Simulation summary

## InScNP (R3m), (11-20) surface, 7.5 Å film
PET-MAD-S 1.6+D3(BJ) (machine-learned potential) results
surface energy: 0.91 J/m²

## (11-20)-oriented WTiN2 surface (P-3m1), 8.6 Å slab
RPBE results
remark: doubtful: it includes the strain energy of another functional's geometry
surface energy: 2.21 J/m²

## ZrMoN2 (P-6m2), (11-20) surface, 5.9 Å film
DFT (PBEsol) results
surface energy: 2.37 J/m²

## (100)-oriented InAl2P3 surface (Imm2), 7.9 Å slab
DFT-LDA results
remark: doubtful: it includes the strain energy of another functional's geometry
surface energy: 0.97 J/m²

## TaNO (C2/m), (001) surface, 6.4 Å film
DFT (PBEsol) results
surface energy: 1.27 J/m²

## (010)-oriented Ni2GeSi surface (P2_1/m), 5.1 Å slab
MACE-MPA-0 (machine-learned potential) results
surface energy: 1.57 J/m²

## VW2Si6 (Immm), (001) surface, 19.0 Å film
MACE-MPA-0 (machine-learned potential) results
surface energy: 2.55 J/m²

## (11-20)-oriented InGaSb2 surface (P3m1), 8.9 Å slab
WC results
remark: doubtful: it includes the strain energy of another functional's geometry
surface energy: 0.41 J/m²

## (001)-oriented palladium monosilicide surface (Pmmn), 5.0 Å slab
vdW-DF results
remark: doubtful: it includes the strain energy of another functional's geometry
surface energy: 0.95 J/m²

## (100)-oriented Ti2GeSi3 surface (C2), 4.2 Å slab
DFT (PBEsol) results
surface energy: 1.74 J/m²

## (11-20)-oriented In3Ga2P2As3 surface (R3m), 6.2 Å slab
DFT (r2SCAN) results
surface energy: 0.66 J/m²

## (100)-oriented Rb2PdAgF6 surface (I4/mmm), 6.1 Å slab
PET-MAD-S 1.6 (machine-learned potential) results
surface energy: 0.45 J/m²

## stishovite (SiO2) (P42/mnm), (110) surface, 15.0 Å film
DFT (PBE) results
surface energy: 1.07 J/m²
experimental value: SiO2 (phase not stated): mean surface energy 0.287 J/m² (surface free energy in vacuo)

## AuAg (P-6m2), (11-20) surface, 8.6 Å film
SevenNet-0 (machine-learned potential) results
surface energy: 0.85 J/m²

## (11-20)-oriented Co2NiSi6 surface (P-3m1), 3.8 Å slab
PET-MAD-S 1.6 (machine-learned potential) results
surface energy: 1.74 J/m²

## (11-20)-oriented InGaNAs surface (P3m1), 7.4 Å slab
PET-MAD-S 1.6 (machine-learned potential) results
surface energy: -0.14 J/m²